| compound | case | functional | C$_{Q}$(¹¹⁵In) [MHz] | ∫(ρ↑ − ρ↓) dV over the atom's Voronoi cell [electrons] |
|---|---|---|---|---|
| bixbyite In$_{2}$O$_{3}$ | $\mathrm{Hg_{In}}$, charge 0, spin 1/2, on the In site with 6 O at a mean 2.19 Å, about C2 symmetry, nucleus: In with 6 O at 2.16 to 2.19 Å, 2.19 Å from the atom with the most spin, mean of 2 alike | PBEsol on HSE06 geometries | 153 | 0.001 |